Q: What does r2SCAN give for F-site O adjacent to a F vacancy in α-CaF2 (charge -1, C2v symmetry)?
A: The ⟨d(O–Ca)⟩ over 4 Ca neighbors of the defect O is 2.222 angstrom and the total spin moment m_spin is 1 μB.